Relaxed structures from a DFT study of interstitial C at the coincidence interface of Si-terminated NiSi2(111) with O-terminated α-quartz SiO2(0001)

They can include metastable forms and reference structures, such as a clean host or a free molecule. Learned potentials proposed many of the starting structures, and made any amorphous part.

A periodic cell (CNi37O48Si94), relaxed in r2SCAN with the first 33 atoms held:
180
Lattice="9.52 3.2978 0 -7.616 6.5957 0 -0.1953 -0.3357 27.5296" pbc="T T T"
Si -4.753 6.442 22.61
Si -0.022 7.899 22.603
Si -1.244 3.285 22.786
Si 3.394 4.51 22.949
O 3.27 1.289 23.214
O 0.032 6.485 23.381
O -1.68 4.636 23.582
O -0.311 2.35 23.738
O 7.643 2.522 23.679
O -5.038 5.407 23.823
O 2.839 5.8 23.769
O 3.867 3.497 24.172
Si -0.934 5.776 24.534
Si 3.783 1.877 24.675
Si 0.15 2.378 25.323
Si 2.154 5.787 25.291
Si 0.15 8.963 25.319
Si -5.512 5.615 25.396
Si 5.957 5.669 25.535
Ni -1.815 7.686 25.906
Ni 2.075 1.288 26.141
Ni 4.016 4.518 26.146
Ni 0.282 4.607 26.116
Ni 2.062 7.893 26.2
Ni -1.741 1.216 26.251
Ni -3.65 4.499 26.314
Si 5.871 3.309 26.742
Si 0.188 0.184 26.756
Si 2.116 3.443 26.841
Si -1.652 3.479 26.819
Si -3.659 6.703 26.821
Si 3.953 6.721 26.774
Si 0.157 6.785 26.802
Si -1.559 8.141 0.72
Si 4.186 4.829 0.841
Si 0.411 4.894 0.845
Si -1.526 1.594 0.923
Si 2.286 1.602 0.855
Si 2.276 8.19 0.892
Si -3.385 4.916 0.96
Ni 6.09 3.74 1.63
Ni 4.202 7.05 1.625
Ni 0.38 0.5 1.683
Ni -1.483 3.79 1.713
Ni 2.291 3.787 1.717
Ni -3.437 7.107 1.702
Ni 0.354 7.097 1.664
Si 0.399 2.683 2.432
Si 4.189 2.686 2.422
Si -5.34 5.973 2.389
Si -1.525 6.002 2.419
Si 2.272 5.998 2.38
Si 6.108 5.962 2.386
Si 0.377 9.284 2.393
Si 6.074 3.791 3.946
Si 4.183 7.084 3.948
Si 0.363 0.495 3.99
Si -1.518 3.805 4.006
Si 2.286 3.787 4.001
Si -3.441 7.093 3.989
Si 0.369 7.101 3.963
Ni -5.349 5.971 4.728
Ni -1.534 6.01 4.75
Ni 2.277 6.009 4.708
Ni 6.083 5.995 4.721
Ni 0.355 9.296 4.722
Ni 0.38 2.688 4.765
Ni 4.188 2.69 4.758
Si -1.558 1.603 5.506
Si 2.283 1.557 5.513
Si -3.443 4.893 5.509
Si 0.394 4.917 5.487
Si 4.173 4.905 5.473
Si -1.53 8.199 5.535
Si 2.263 8.193 5.499
Si 0.367 2.688 7.074
Si 4.169 2.658 7.073
Si 7.944 2.725 7.056
Si -1.515 6.039 7.077
Si 2.361 6.062 7.113
Si 5.976 6.058 7.13
Si -5.36 5.882 7.152
Ni 4.162 4.808 7.726
Ni 0.404 4.93 7.747
Ni -1.575 1.616 7.793
Ni 2.266 1.553 7.798
Ni -3.371 4.956 7.786
Ni 2.169 8.24 7.763
Ni -1.537 8.217 7.864
Si -1.53 3.81 8.49
Si 2.276 3.785 8.525
Si 0.339 0.486 8.559
Si 6.037 3.833 8.597
Si -3.432 7.096 8.618
Si 0.378 7.132 8.63
Ni 4.132 7.102 8.851
Si 0.343 4.919 10.015
Si -1.564 1.573 10.118
Si 2.296 1.592 10.136
Si -3.647 4.78 10.142
Si 4.1 5.111 10.059
Si 2.419 8.136 10.155
Si -1.565 8.296 10.237
Ni -1.559 3.799 10.728
Ni 0.403 0.508 10.799
Ni 2.203 3.833 10.773
Ni 5.944 3.926 10.862
Ni -3.416 7.038 10.897
Ni 0.412 7.29 10.915
Si 0.37 2.685 11.536
Si -1.42 5.986 11.457
Ni 4.161 7.12 11.473
Si 4.07 2.655 11.581
Si -3.357 2.751 11.743
Si 7.931 2.93 11.697
Si -5.367 6.063 11.69
Si 1.775 5.732 11.979
Ni 3.823 4.863 12.487
C 0.097 6.213 12.633
Si -1.322 3.248 13.08
Si 4.018 6.715 13.725
Si 8.092 4.162 13.752
Si 3.612 3.119 13.899
Si -0.65 5.413 14.04
O 2.885 7.631 14.483
O -0.161 0.196 14.559
O 2.125 2.992 14.592
O 4.557 2.089 14.742
O -1.876 6.273 14.658
O 6.82 4.292 14.797
O 5.248 6.572 14.812
O 0.421 5.034 15.192
Si 2.154 8.76 15.401
Si -2.635 7.354 15.578
Si 1.374 3.861 15.746
Si 6.127 5.491 15.661
O 0.787 8.156 16.014
O -3.931 6.59 16.149
O -2.216 3.053 16.366
O 0.444 2.855 16.616
O 2.499 4.655 16.582
O -6.405 5.892 16.618
O 5.156 4.737 16.704
O -1.698 7.833 16.799
Si -4.972 6.171 17.299
Si -0.199 8.166 17.292
Si -0.964 3.157 17.389
Si 3.788 4.598 17.548
O 7.409 2.996 18.049
O -0.857 4.647 17.986
O -4.499 4.823 18.082
O 2.499 0.796 18.336
O 3.75 3.171 18.283
O 0.287 7.022 18.32
O -1.192 2.107 18.573
O 3.707 5.828 18.572
Si -0.326 5.729 19.062
Si 3.032 2.048 19.195
Si 7.835 4.019 19.223
Si 4.347 7.163 19.213
O 1.727 2.656 19.927
O -1.628 6.163 19.905
O 3.147 7.98 19.891
O -0.44 0.14 20.046
O 0.878 5.14 19.973
O 4.177 1.556 20.208
O 6.569 4.306 20.199
O -4.065 3.398 20.294
Si 1.111 3.809 20.875
Si -2.478 7.072 20.919
Si 2.328 8.959 20.862
Si 5.895 5.411 21.18
O -0.364 3.478 21.441
O -3.459 6.043 21.715
O -6.118 6.493 21.745
O 1.29 8.033 21.683
O -1.426 7.942 21.797
O 4.601 4.799 21.932
O 2.141 3.977 22.097
O -2.597 2.544 22.337

A periodic cell (CNi37O48Si94), relaxed in r2SCAN with the first 33 atoms held:
180
Lattice="9.52 3.2978 0 -7.616 6.5957 0 -0.1953 -0.3357 27.5296" pbc="T T T"
Si -4.753 6.442 22.61
Si -0.022 7.899 22.603
Si -1.244 3.285 22.786
Si 3.394 4.51 22.949
O 3.27 1.289 23.214
O 0.032 6.485 23.381
O -1.68 4.636 23.582
O -0.311 2.35 23.738
O 7.643 2.522 23.679
O -5.038 5.407 23.823
O 2.839 5.8 23.769
O 3.867 3.497 24.172
Si -0.934 5.776 24.534
Si 3.783 1.877 24.675
Si 0.15 2.378 25.323
Si 2.154 5.787 25.291
Si 0.15 8.963 25.319
Si -5.512 5.615 25.396
Si 5.957 5.669 25.535
Ni -1.815 7.686 25.906
Ni 2.075 1.288 26.141
Ni 4.016 4.518 26.146
Ni 0.282 4.607 26.116
Ni 2.062 7.893 26.2
Ni -1.741 1.216 26.251
Ni -3.65 4.499 26.314
Si 5.871 3.309 26.742
Si 0.188 0.184 26.756
Si 2.116 3.443 26.841
Si -1.652 3.479 26.819
Si -3.659 6.703 26.821
Si 3.953 6.721 26.774
Si 0.157 6.785 26.802
Si -1.555 8.134 0.722
Si 4.185 4.82 0.844
Si 0.412 4.888 0.845
Si -1.526 1.586 0.924
Si 2.286 1.592 0.858
Si 2.277 8.184 0.895
Si -3.381 4.906 0.962
Ni 6.089 3.732 1.636
Ni 4.205 7.042 1.632
Ni 0.379 0.493 1.695
Ni -1.48 3.781 1.722
Ni 2.291 3.776 1.725
Ni -3.431 7.095 1.709
Ni 0.358 7.089 1.677
Si 4.19 2.675 2.433
Si -5.338 5.965 2.395
Si -1.519 5.991 2.433
Si 2.276 5.985 2.392
Si 6.11 5.952 2.397
Si 0.376 9.276 2.409
Si 0.4 2.674 2.45
Si 0.366 0.483 4.003
Si -1.512 3.784 4.016
Si 2.288 3.768 4.012
Si 6.077 3.771 3.954
Si -3.433 7.072 3.997
Si 0.376 7.084 3.978
Si 4.186 7.066 3.96
Ni -5.344 5.956 4.734
Ni 2.285 5.987 4.729
Ni 6.084 5.972 4.735
Ni 0.357 9.286 4.745
Ni 0.383 2.67 4.794
Ni 4.191 2.667 4.77
Ni -1.522 5.987 4.77
Si 2.287 1.538 5.532
Si -1.556 1.592 5.532
Si -3.438 4.873 5.511
Si 0.406 4.895 5.519
Si 4.179 4.878 5.496
Si 2.269 8.174 5.504
Si -1.526 8.176 5.552
Si 4.176 2.615 7.094
Si 0.372 2.672 7.107
Si 7.948 2.704 7.08
Si -1.491 5.997 7.099
Si 2.369 6.029 7.144
Si -5.353 5.852 7.162
Si 5.98 6.032 7.154
Ni 2.27 1.52 7.819
Ni -1.575 1.606 7.826
Ni 4.167 4.758 7.753
Ni -3.361 4.935 7.778
Ni 0.426 4.895 7.796
Ni 2.174 8.212 7.765
Ni -1.525 8.177 7.882
Si 0.336 0.467 8.541
Si -1.515 3.806 8.53
Si 2.275 3.731 8.578
Si 6.065 3.786 8.615
Si -3.423 7.057 8.632
Si 0.387 7.076 8.631
Ni 4.158 7.055 8.809
Si 4.127 5.04 10.048
Si -3.592 4.743 10.145
Si 2.447 8.07 10.138
Si -1.533 1.539 10.183
Si 2.293 1.544 10.184
Si 0.362 4.913 10.155
Si -1.509 8.206 10.279
Ni 0.419 0.395 10.754
Ni -1.518 3.813 10.756
Ni 2.219 3.764 10.824
Ni 5.995 3.835 10.873
Ni -3.406 6.976 10.902
Ni 0.449 7.143 10.896
Ni 4.19 7.065 11.43
Si 4.103 2.555 11.614
Si -1.43 5.984 11.632
Si 0.335 2.544 11.659
Si 7.973 2.772 11.746
Si 2.166 5.918 11.683
Si -5.355 5.997 11.683
Si 6.136 5.953 11.726
Ni 4.029 4.763 12.415
Si -1.694 3.433 13.071
C -0.386 2.213 13.28
Si 4.089 6.526 13.729
Si 8.384 3.996 13.834
Si 3.724 3.121 13.883
Si -0.931 5.468 13.891
O 2.247 3.026 14.559
O 0.515 5.082 14.569
O 2.896 7.253 14.579
O 1.85 9.668 14.597
O 4.668 2.212 14.846
O 7.072 4.326 14.815
O -1.617 6.545 14.843
O 5.355 6.509 14.776
Si 1.346 4.005 15.481
Si 2.259 8.422 15.508
Si 6.199 5.418 15.655
Si -2.531 7.52 15.726
O -3.787 6.635 16.204
O 0.909 7.92 16.236
O 0.346 3.094 16.378
O 2.402 4.81 16.434
O -2.309 3.048 16.513
O 5.098 4.633 16.551
O -6.205 5.647 16.602
O -1.651 8.014 16.978
Si -0.945 3.278 17.347
Si -4.867 6.181 17.311
Si 3.709 4.676 17.399
Si -0.117 8.228 17.444
O -0.83 4.792 17.904
O 7.617 3.143 18
O 2.437 0.88 18.22
O 3.593 3.3 18.234
O -4.341 4.951 18.236
O 3.763 5.968 18.359
O -0.97 2.232 18.574
O 0.234 7.162 18.6
Si 3.037 2.071 19.13
Si -0.308 5.735 19.117
Si 7.945 4.168 19.209
Si 4.338 7.231 19.188
O 3.079 8.03 19.796
O 0.925 5.049 19.913
O 4.275 1.509 20.01
O 1.788 2.568 20.02
O -1.599 6.016 20.028
O -0.442 0.235 20.139
O 6.608 4.457 20.093
O -4.205 3.416 20.363
Si 1.128 3.76 20.881
Si -2.462 7.063 20.887
Si 2.313 8.973 20.853
Si 5.877 5.433 21.171
O -0.355 3.463 21.444
O -3.475 6.081 21.694
O -6.113 6.458 21.747
O 1.287 8.029 21.673
O -1.425 7.953 21.775
O 4.623 4.737 21.933
O 2.129 3.992 22.115
O -2.607 2.564 22.325

A periodic cell (CNi37O48Si94), relaxed in r2SCAN with the first 33 atoms held:
180
Lattice="9.52 3.2978 0 -7.616 6.5957 0 -0.1953 -0.3357 27.5296" pbc="T T T"
Si -4.753 6.442 22.61
Si -0.022 7.899 22.603
Si -1.244 3.285 22.786
Si 3.394 4.51 22.949
O 3.27 1.289 23.214
O 0.032 6.485 23.381
O -1.68 4.636 23.582
O -0.311 2.35 23.738
O 7.643 2.522 23.679
O -5.038 5.407 23.823
O 2.839 5.8 23.769
O 3.867 3.497 24.172
Si -0.934 5.776 24.534
Si 3.783 1.877 24.675
Si 0.15 2.378 25.323
Si 2.154 5.787 25.291
Si 0.15 8.963 25.319
Si -5.512 5.615 25.396
Si 5.957 5.669 25.535
Ni -1.815 7.686 25.906
Ni 2.075 1.288 26.141
Ni 4.016 4.518 26.146
Ni 0.282 4.607 26.116
Ni 2.062 7.893 26.2
Ni -1.741 1.216 26.251
Ni -3.65 4.499 26.314
Si 5.871 3.309 26.742
Si 0.188 0.184 26.756
Si 2.116 3.443 26.841
Si -1.652 3.479 26.819
Si -3.659 6.703 26.821
Si 3.953 6.721 26.774
Si 0.157 6.785 26.802
Si -1.53 8.135 0.727
Si 4.217 4.817 0.847
Si 0.443 4.89 0.849
Si -1.489 1.586 0.926
Si 2.318 1.595 0.861
Si 2.31 8.184 0.898
Si -3.347 4.905 0.964
Ni 6.129 3.732 1.648
Ni 4.243 7.037 1.636
Ni 0.416 0.494 1.699
Ni -1.444 3.781 1.721
Ni 2.327 3.778 1.735
Ni -3.397 7.095 1.717
Ni 0.393 7.093 1.683
Si 4.229 2.677 2.441
Si -5.302 5.963 2.399
Si -1.48 5.991 2.436
Si 2.313 5.988 2.402
Si 6.153 5.953 2.403
Si 0.42 9.277 2.425
Si 0.437 2.675 2.459
Si 0.429 0.486 4.01
Si -1.449 3.787 4.018
Si 2.346 3.776 4.023
Si 6.141 3.774 3.971
Si -3.373 7.075 4.008
Si 0.435 7.095 3.987
Si 4.248 7.064 3.966
Ni -5.283 5.951 4.737
Ni 2.339 5.998 4.743
Ni 6.158 5.976 4.747
Ni 0.443 2.675 4.806
Ni 4.253 2.671 4.784
Ni -1.457 5.987 4.773
Ni 0.43 9.293 4.771
Si 2.348 1.534 5.538
Si -3.372 4.877 5.524
Si 0.467 4.897 5.536
Si 4.246 4.891 5.49
Si 2.342 8.18 5.543
Si -1.484 1.599 5.566
Si -1.454 8.178 5.554
Si 4.269 2.637 7.106
Si 0.457 2.672 7.126
Si -1.401 6.001 7.104
Si 0.442 9.308 7.11
Si -5.258 5.866 7.168
Si 2.45 6.045 7.156
Si 6.093 6.045 7.171
Ni 4.267 4.802 7.739
Ni 2.356 1.524 7.816
Ni 0.506 4.895 7.819
Ni -3.27 4.95 7.794
Ni 2.291 8.223 7.824
Ni -1.467 1.612 7.877
Ni -1.425 8.181 7.872
Si 2.395 3.751 8.545
Si 0.444 0.479 8.629
Si -1.435 3.815 8.581
Si 6.149 3.8 8.604
Si -3.329 7.073 8.642
Si 0.482 7.084 8.639
Ni 4.295 7.079 8.916
Si 4.286 5.059 10.081
Si -1.416 1.558 10.241
Si 2.421 1.556 10.158
Si -3.439 4.786 10.191
Si 0.473 4.903 10.162
Si 2.587 8.084 10.216
Si -1.391 8.197 10.255
Ni -1.434 3.815 10.82
Ni 2.404 3.797 10.769
Ni 6.102 3.817 10.846
Ni 0.525 0.439 10.896
Ni -3.315 7.056 10.924
Ni 0.572 7.121 10.907
Ni 4.435 7.022 11.529
Si 0.607 2.646 11.581
Si 4.251 2.644 11.611
Si -1.36 6.028 11.646
Si 8.036 2.724 11.734
Si 2.306 5.908 11.687
Si -5.198 5.99 11.734
Si -3.122 2.525 11.945
Ni 4.087 4.718 12.538
Si -0.88 3.492 13.055
C -2.107 2.28 13.539
Si 4.017 6.707 13.719
Si 7.83 3.786 13.883
Si -0.779 5.617 13.898
O 2.825 7.575 14.447
O -0.257 0.107 14.598
O 4.407 2.052 14.647
Si 3.816 3.59 14.555
O 2.183 3.412 14.748
O -1.947 6.314 14.743
O 0.535 5.514 14.871
O 5.156 6.555 14.879
O 6.635 3.87 15.079
Si 6.445 5.557 15.101
Si 2.104 8.671 15.424
Si -2.75 7.424 15.591
Si 1.147 4.226 15.676
O 4.247 4.32 16.011
O 0.727 8.088 16.033
O -4.025 6.618 16.137
O 0.038 3.144 16.162
O -2.497 2.868 16.483
O -6.441 5.779 16.636
O -1.812 7.919 16.806
O 1.893 4.827 16.981
Si -1.132 3.156 17.296
Si -5.032 6.193 17.306
Si -0.29 8.162 17.291
Si 3.443 4.578 17.403
O 7.379 2.985 18.049
O -1.038 4.612 17.98
O -4.458 4.951 18.175
O 3.971 5.862 18.204
O 2.372 0.867 18.27
O 3.568 3.263 18.323
O 0.153 6.985 18.303
O -1.021 2.037 18.447
Si -0.378 5.654 19.034
Si 4.384 7.123 19.124
Si 2.986 2.034 19.192
Si 7.918 4.008 19.173
O 3.102 7.788 19.849
O 0.879 5.03 19.857
O -0.362 0.057 19.954
O -1.59 6.069 20.002
O 4.22 1.483 20.073
O 1.729 2.537 20.064
O -4.088 3.325 20.248
O 6.702 4.342 20.201
Si 2.356 8.86 20.802
Si 1.104 3.78 20.871
Si -2.462 7.056 20.909
Si 5.918 5.384 21.169
O -0.375 3.485 21.442
O -3.446 6.06 21.735
O -6.079 6.392 21.681
O 1.284 8.018 21.672
O -1.431 7.958 21.79
O 4.624 4.752 21.93
O 2.124 4.033 22.091
O -2.614 2.566 22.346

A periodic cell (Ni37O48Si94), relaxed in r2SCAN with the first 33 atoms held:
179
Lattice="9.52 3.2978 0 -7.616 6.5957 0 -0.1953 -0.3357 27.5296" pbc="T T T"
Si -4.753 6.442 22.61
Si -0.022 7.899 22.603
Si -1.244 3.285 22.786
Si 3.394 4.51 22.949
O 3.27 1.289 23.214
O 0.032 6.485 23.381
O -1.68 4.636 23.582
O -0.311 2.35 23.738
O 7.643 2.522 23.679
O -5.038 5.407 23.823
O 2.839 5.8 23.769
O 3.867 3.497 24.172
Si -0.934 5.776 24.534
Si 3.783 1.877 24.675
Si 0.15 2.378 25.323
Si 2.154 5.787 25.291
Si 0.15 8.963 25.319
Si -5.512 5.615 25.396
Si 5.957 5.669 25.535
Ni -1.815 7.686 25.906
Ni 2.075 1.288 26.141
Ni 4.016 4.518 26.146
Ni 0.282 4.607 26.116
Ni 2.062 7.893 26.2
Ni -1.741 1.216 26.251
Ni -3.65 4.499 26.314
Si 5.871 3.309 26.742
Si 0.188 0.184 26.756
Si 2.116 3.443 26.841
Si -1.652 3.479 26.819
Si -3.659 6.703 26.821
Si 3.953 6.721 26.774
Si 0.157 6.785 26.802
Si -1.54 8.131 0.728
Si 4.204 4.814 0.848
Si -1.501 1.579 0.929
Si 2.308 1.588 0.864
Si 0.43 4.883 0.851
Si 2.296 8.178 0.9
Si -3.364 4.897 0.967
Ni 6.114 3.728 1.644
Ni 4.221 7.03 1.641
Ni 0.407 0.487 1.705
Ni -1.46 3.773 1.724
Ni 2.313 3.772 1.734
Ni -3.408 7.087 1.718
Ni 0.378 7.084 1.684
Si 4.214 2.669 2.438
Si 6.133 5.948 2.408
Si -5.313 5.953 2.408
Si -1.495 5.981 2.443
Si 2.293 5.98 2.411
Si 0.403 9.269 2.419
Si 0.422 2.669 2.461
Si 0.407 0.474 4.018
Si -1.478 3.776 4.024
Si 2.322 3.764 4.026
Si 6.113 3.767 3.967
Si -3.393 7.06 4.011
Si 0.408 7.08 3.991
Si 4.213 7.053 3.973
Ni 6.119 5.97 4.749
Ni 0.419 2.668 4.806
Ni 4.231 2.659 4.777
Ni -5.3 5.939 4.75
Ni -1.481 5.971 4.787
Ni 2.305 5.981 4.761
Ni 0.399 9.281 4.76
Si 2.326 1.525 5.538
Si 4.214 4.873 5.504
Si 2.311 8.169 5.535
Si -1.518 1.588 5.552
Si -3.395 4.862 5.553
Si 0.438 4.881 5.57
Si -1.484 8.163 5.556
Si 4.23 2.615 7.1
Si 0.424 2.656 7.124
Si -1.439 5.982 7.12
Si 0.39 9.288 7.096
Si -5.289 5.834 7.181
Si 2.404 6.022 7.18
Si 6.035 6.025 7.17
Ni 2.328 1.507 7.816
Ni -1.515 1.597 7.845
Ni 4.215 4.764 7.76
Ni -3.293 4.919 7.843
Ni 2.234 8.213 7.809
Ni 0.457 4.866 7.876
Ni -1.472 8.161 7.881
Si 0.404 0.469 8.596
Si 2.345 3.719 8.593
Si -1.473 3.774 8.608
Si 6.111 3.773 8.6
Si -3.372 7.059 8.657
Si 0.439 7.077 8.656
Ni 4.222 7.055 8.867
Si 4.207 5.039 10.074
Si -1.466 1.507 10.176
Si 2.379 1.55 10.162
Si -3.509 4.759 10.209
Si 0.401 4.879 10.222
Si 2.498 8.086 10.188
Si -1.458 8.195 10.271
Ni 2.33 3.78 10.846
Ni 0.487 0.444 10.854
Ni -1.492 3.714 10.874
Ni 6.063 3.815 10.854
Ni -3.362 7.028 10.947
Ni 0.49 7.123 10.927
Ni 4.264 7.055 11.469
Si 0.487 2.616 11.61
Si 4.206 2.628 11.623
Si -1.413 5.979 11.633
Si 8.042 2.757 11.709
Si 2.235 5.915 11.703
Si 6.199 5.902 11.742
Si -5.273 6.004 11.732
Ni 4.088 4.737 12.543
Si -1.375 3.058 13.163
Si 4.02 6.699 13.685
Si 8.166 3.993 13.764
Si -0.942 5.35 13.848
Si 3.92 3.574 14.548
O 2.829 7.49 14.491
O -0.094 0.077 14.594
O 4.624 2.072 14.636
O 0.452 5.167 14.675
O 2.305 3.258 14.772
O 6.9 4.295 14.843
O -1.927 6.219 14.769
O 5.251 6.713 14.773
Si -2.867 2.63 14.985
Si 2.159 8.628 15.442
Si 1.21 4.074 15.626
Si -2.68 7.395 15.583
O 4.349 4.334 15.98
O 0.75 8.093 16.023
O -4.016 6.68 16.119
O 0.173 3.004 16.273
O -2.401 3.131 16.446
O -6.393 5.731 16.661
O 1.952 4.874 16.828
O -1.75 7.847 16.823
Si -1.047 3.199 17.334
Si 3.483 4.617 17.331
Si -4.993 6.215 17.306
Si -0.241 8.164 17.301
O 7.379 3.014 18.012
O -0.872 4.652 17.991
O 3.975 5.912 18.143
O -4.404 4.988 18.189
O 2.386 0.893 18.259
O 3.557 3.307 18.275
O 0.248 7.045 18.353
O -1.111 2.078 18.476
Si -0.313 5.717 19.072
Si 4.406 7.143 19.102
Si 2.99 2.081 19.163
Si 7.899 4.008 19.175
O 3.128 7.806 19.842
O -0.358 0.059 19.923
O 0.915 5.106 19.941
O 1.722 2.591 20.019
O -1.59 6.122 19.959
O 4.22 1.537 20.063
O -4.076 3.3 20.214
O 6.688 4.298 20.22
Si 2.358 8.867 20.792
Si 1.11 3.799 20.887
Si -2.471 7.088 20.89
Si 5.916 5.374 21.163
O -0.373 3.491 21.44
O -3.457 6.081 21.703
O -6.087 6.4 21.685
O 1.276 8.028 21.655
O -1.433 7.962 21.792
O 4.614 4.762 21.923
O 2.127 3.995 22.115
O -2.612 2.569 22.332

A periodic cell (CNi37O48Si94), relaxed in r2SCAN with the first 33 atoms held:
180
Lattice="9.52 3.2978 0 -7.616 6.5957 0 -0.1953 -0.3357 27.5296" pbc="T T T"
Si -4.753 6.442 22.61
Si -0.022 7.899 22.603
Si -1.244 3.285 22.786
Si 3.394 4.51 22.949
O 3.27 1.289 23.214
O 0.032 6.485 23.381
O -1.68 4.636 23.582
O -0.311 2.35 23.738
O 7.643 2.522 23.679
O -5.038 5.407 23.823
O 2.839 5.8 23.769
O 3.867 3.497 24.172
Si -0.934 5.776 24.534
Si 3.783 1.877 24.675
Si 0.15 2.378 25.323
Si 2.154 5.787 25.291
Si 0.15 8.963 25.319
Si -5.512 5.615 25.396
Si 5.957 5.669 25.535
Ni -1.815 7.686 25.906
Ni 2.075 1.288 26.141
Ni 4.016 4.518 26.146
Ni 0.282 4.607 26.116
Ni 2.062 7.893 26.2
Ni -1.741 1.216 26.251
Ni -3.65 4.499 26.314
Si 5.871 3.309 26.742
Si 0.188 0.184 26.756
Si 2.116 3.443 26.841
Si -1.652 3.479 26.819
Si -3.659 6.703 26.821
Si 3.953 6.721 26.774
Si 0.157 6.785 26.802
Si -1.536 8.137 0.719
Si 4.206 4.825 0.841
Si 0.435 4.891 0.845
Si -1.498 1.591 0.922
Si 2.309 1.598 0.855
Si 2.305 8.191 0.892
Si -3.36 4.906 0.961
Ni 6.115 3.737 1.625
Ni 4.227 7.042 1.635
Ni 0.41 0.502 1.695
Ni -1.456 3.786 1.716
Ni 2.317 3.782 1.724
Ni -3.405 7.095 1.697
Ni 0.389 7.097 1.663
Si 0.427 2.682 2.45
Si 4.218 2.676 2.417
Si -5.309 5.968 2.391
Si -1.485 5.999 2.417
Si 2.298 5.99 2.396
Si 6.139 5.955 2.389
Si 0.405 9.282 2.394
Si 6.115 3.779 3.942
Si 0.41 0.502 4.001
Si -1.465 3.8 4.01
Si 2.331 3.778 4.01
Si -3.386 7.072 3.982
Si 0.428 7.104 3.962
Si 4.226 7.069 3.96
Ni 4.237 2.659 4.745
Ni -5.298 5.959 4.726
Ni -1.455 6.009 4.745
Ni 2.32 5.997 4.738
Ni 6.135 5.98 4.726
Ni 0.399 9.307 4.722
Ni 0.426 2.695 4.792
Si 2.328 1.544 5.519
Si -1.503 1.606 5.539
Si -3.37 4.888 5.474
Si 4.227 4.875 5.459
Si -1.47 8.191 5.539
Si 2.304 8.194 5.487
Si 0.45 4.906 5.553
Si 4.237 2.599 7.067
Si 0.433 2.686 7.11
Si 8.003 2.732 7.06
Si -5.284 5.845 7.145
Si -1.392 6.029 7.075
Si 2.44 6.047 7.149
Si 6.038 6.041 7.139
Ni 4.229 4.724 7.695
Ni -3.236 4.964 7.724
Ni 2.208 8.248 7.743
Ni 2.323 1.524 7.798
Ni -1.487 1.612 7.831
Ni 0.477 4.902 7.855
Ni -1.447 8.203 7.877
Ni 4.25 7.078 8.542
Si 0.417 0.472 8.613
Si 2.35 3.743 8.559
Si -1.457 3.798 8.579
Si 6.13 3.817 8.614
Si -3.349 7.084 8.584
Si 0.454 7.105 8.657
Si -3.492 4.796 10.01
Si 4.201 4.989 9.978
Si 2.398 1.568 10.144
Si 2.472 8.144 10.062
Si -1.435 1.512 10.188
Si 0.39 4.92 10.215
Si -1.421 8.24 10.289
Ni -1.541 3.733 10.842
Ni 2.3 3.799 10.804
Ni -3.305 7.02 10.838
Ni 0.559 0.422 10.877
Ni 6.053 3.878 10.866
Ni 0.516 7.181 10.93
Ni 4.182 7.009 10.968
Si 0.453 2.638 11.59
Si 4.194 2.637 11.555
Si 2.25 5.943 11.691
Si -1.383 5.985 11.669
Si 8.032 2.831 11.751
Si -5.123 5.939 11.757
Si -3.446 3.082 12.089
Ni 4.115 4.899 12.472
C -4.649 4.45 12.735
Si -1.286 3.054 13.151
Si 3.741 3.094 13.83
Si 8.026 4.048 13.828
Si -0.922 5.266 13.92
Si 4.018 6.701 13.945
O 2.246 3.051 14.505
O -0.214 0.115 14.631
O 2.718 7.485 14.569
O 4.616 2.03 14.718
O 0.55 5.133 14.653
O 6.754 4.186 14.874
O -1.827 6.205 14.872
O 5.052 6.398 15.175
Si 1.392 4.017 15.498
Si 2.067 8.663 15.464
Si -2.659 7.345 15.659
Si 6.059 5.317 15.825
O 0.677 8.113 16.069
O -3.999 6.615 16.172
O 0.371 3.07 16.343
O 2.462 4.785 16.448
O -2.28 2.92 16.464
O -6.454 5.794 16.649
O 5.136 4.489 16.86
O -1.791 7.867 16.919
Si -0.935 3.165 17.318
Si -5.025 6.125 17.311
Si -0.267 8.169 17.371
Si 3.664 4.58 17.529
O -0.899 4.651 17.942
O 7.436 3.012 18.091
O -4.503 4.792 18.087
O 3.429 3.174 18.258
O 2.395 0.723 18.371
O 0.234 7.019 18.387
O -0.946 2.066 18.492
O 3.651 5.827 18.54
Si -0.327 5.669 19.064
Si 2.961 1.969 19.211
Si 7.889 4.084 19.21
Si 4.274 7.163 19.198
O 3.058 8.014 19.808
O 0.914 5.006 19.874
O -1.586 6.055 19.987
O 4.25 1.508 20.07
O 1.72 2.484 20.098
O 6.589 4.477 20.1
O -0.494 0.18 20.154
O -4.196 3.444 20.354
Si 1.113 3.749 20.886
Si -2.456 7.053 20.897
Si 2.306 8.958 20.866
Si 5.87 5.457 21.174
O -0.376 3.487 21.442
O -3.46 6.067 21.71
O -6.109 6.455 21.738
O 1.302 8.002 21.697
O -1.417 7.952 21.772
O 4.616 4.759 21.932
O 2.127 4.008 22.104
O -2.613 2.571 22.333
